Formula & Functional & Remark & Result \\
\hline
TiIr$_{3}$(110) grown on molybdenum(110) & r2SCAN+rVV10 & - & work of separation (WoS) 5.55 J/m^2; shortest film–substrate distance 2.51 Å; Φ(TiIr$_{3}$) − Φ(Mo) 0.0710 eV \\
manganese dioxide (100) grown on cadmium silicon arsenide (110) & r2SCAN+rVV10 & - & work of separation (WoS) 1.31 J/m^2; shortest film–substrate distance 1.67 Å; dipole potential step across the interface 2.15 eV \\
yttrium antimonide (100) grown on ScPdSb(100) & r2SCAN+rVV10 & this method failed a lab check: work of separation & work of separation (WoS) 2.01 J/m^2 \\
P42/mnm TaO2(110) on Pm-3m VTc(111) & r2SCAN+rVV10 & - & work of separation (WoS) 2.77 J/m^2; shortest film–substrate distance 1.97 Å; Φ(TaO$_{2}$) − Φ(VTc) 0.253 eV \\
chromium aluminum carbide (0001) grown on β-W(110) & r2SCAN+rVV10 & - & work of separation (WoS) 5.49 J/m^2; shortest film–substrate distance 2.49 Å; Φ(Cr$_{2}$AlC) − Φ(W) -0.152 eV \\
gold(100) grown on lanthanum fluoride selenide (10$\bar{1}$4), coincidence cell 3 & r2SCAN+rVV10 & this method failed a lab check: work of separation & work of separation (WoS) 1.03 J/m^2 \\
hafnium carbide (100) grown on hafnium silicate (110) & r2SCAN+rVV10 & this method failed a lab check: work of separation & work of separation (WoS) 0.625 J/m^2 \\
nickel monoboride (010) grown on magnesium fluoride (100) & r2SCAN+rVV10 & this method failed a lab check: work of separation & work of separation (WoS) 0.494 J/m^2 \\
AgScO$_{2}$(11$\bar{2}$0) grown on tetragonal hafnium oxide (101) & r2SCAN+rVV10 & - & work of separation (WoS) 1.29 J/m^2; shortest film–substrate distance 1.99 Å; dipole potential step across the interface -0.935 eV \\
P4/nmm SnO(001) on Fm-3m BaTe(100) & r2SCAN+rVV10 & - & work of separation (WoS) 0.281 J/m^2; shortest film–substrate distance 3.72 Å; dipole potential step across the interface 0.144 eV \\
molybdenum phosphide (10$\bar{1}$0) grown on zinc fluoride (110) & r2SCAN+rVV10 & this method failed a lab check: work of separation & work of separation (WoS) 0.446 J/m^2 \\
F-43m GaP(110) on P-3m1 BaMg2P2(0001) & r2SCAN+rVV10 & - & work of separation (WoS) 0.846 J/m^2; shortest film–substrate distance 2.44 Å; dipole potential step across the interface 1.66 eV \\
vanadium aluminum carbide (0001) grown on platinum dioxide (100) & r2SCAN+rVV10 & this method failed a lab check: work of separation & work of separation (WoS) 5.90 J/m^2 \\
Ba$_{3}$P$_{4}$(010) grown on Cu$_{2}$CdSiS$_{4}$(010) & r2SCAN+rVV10 & - & work of separation (WoS) 0.668 J/m^2; shortest film–substrate distance 2.22 Å; dipole potential step across the interface -1.04 eV \\
CoPt(101) grown on scandium diboride (0001) & r2SCAN+rVV10 & - & work of separation (WoS) 4.73 J/m^2; shortest film–substrate distance 2.10 Å; Φ(CoPt) − Φ(ScB$_{2}$) -0.683 eV \\
calcium cyanamide (01$\bar{1}$2) grown on lithium arsenide (0001) & r2SCAN+rVV10 & - & work of separation (WoS) 0.715 J/m^2; shortest film–substrate distance 1.99 Å; dipole potential step across the interface -0.114 eV \\